Calculated properties

Calculations on the (110) surface of MgAgSb in F-43m (9.2 Å film) with MACE-MPA-0 (machine-learned potential) yield a surface energy of 0.55 J/m2. With PBE, we obtain for the (010) surface of InGaAlAs3 in Imm2 (4.2 Å film) an ionization energy of 5.22 eV.